Formula	Space group	Theory	Net magnetic moment [μB per atom]
Ga3Bi5	P-3m1	r²SCAN+rVV10	0.00